Computed values

formula, space group, system, functional, remark, result
monoclinic Ba₃SrI₄Br₄, Pm, -, r2SCAN, -, hole effective mass (harmonic mean over directions) 0.914 m_0; highest Gamma-point phonon wavenumber of the calculated cell 125.5 cm^-1; mixing enthalpy with respect to Pnma BaIBr and Pnma SrIBr 3.504 meV/atom
half-Heusler NbFeBi, -, -, r2SCAN, -, theoretical bandgap 0.84 eV
Cs3AuCl2, I4/mmm, -, PBEsol, -, frequency of the lowest Γ-point optical mode (negative values denote imaginary frequencies) 18.93 cm^-1; mean high-frequency relative permittivity 3.038; long-wavelength index of refraction (isotropic average) 1.743; extraordinary minus ordinary refractive index -0.058
ZrNbVN3, P6322, -, MS-B86bl, -, electronic DOS in a window of about ±0.4 eV centered on the Fermi energy 0.396 states/eV per atom; DOS spin polarization near E_F -22.82 %; largest local magnetic moment (spin contribution) 1.221 μ_B
tetragonal YScAg₂, P4/mmm, cell parameters taken from YScCu₂, PBEsol, -, in-plane ρ_0 × λ (⊥ c) 9.763 10⁻¹⁶ Ω m²; product of resistivity and electron mean free path along the c direction 13.13 10⁻¹⁶ Ω m²
MgHg3S4, C2/m, -, LDA, -, volume per atom 20.1 Å³/atom
trigonal GaWCN, P3m1, -, MS2, -, electronic DOS in a window of about ±0.2 eV centered on the Fermi energy 0.230 states/eV per atom; average Fermi velocity 4.597 10⁵ m/s
V6RuMo, P4/mmm, -, PET-OMAD-S (machine-learned potential), -, bulk modulus 206 GPa
tetragonal magnesium tin nitride, I4₁/amd, -, PBEsol, -, modulus of rigidity (Hill average) 125.6 GPa; modulus of elasticity (Hill average) 299.8 GPa; elastic tensor component C11 295.8 GPa; elastic tensor component C12 100.8 GPa; elastic tensor component C13 104.5 GPa
CaAl2Si2-type BaMg₂As₂, P-3m1, -, N12, -, volume per atom 26.1 Å³/atom
cubic Pt₂Au, Fd-3m, -, AM05, -, theoretical bandgap 0.00 eV
tetragonal Mg₂CdHgSe₄, I-42m, -, LAK, doubtful: it includes the strain energy of another functional's geometry, ΔH_f -0.92 eV/atom
Ba2CuAgO3, Cm, -, RS-DDH, -, theoretical bandgap 3.85 eV
ScCu2GaO4, P-3m1, -, DD-RSH-CAM, -, theoretical lowest direct bandgap 4.844 eV
rhombohedral InGa₄As₂Sb₃, R3m, -, r2SCAN, -, lattice parameter a 4.272 Å; length of lattice vector c 52.29 Å; theoretical density 5.478 g/cm^3; mean NN distance 2.562 Å; minimum first-shell coordination distance d_min of In 2.630 Å; longest In–X distance (X = first-shell neighbor) 2.835 Å
tetragonal Mn₈BC₃, P422, -, LAK, doubtful: it includes the strain energy of another functional's geometry, ΔH_f 0.76 eV/atom